Q: What does r2SCAN+rVV10 give for a CuInP2S6-type monolayer of CuAlP2S6 (uniform polarization reversal at fixed lattice) (remark: not checked against measurements)?
A: The switching barrier is 166.35 meV per 10-atom cell.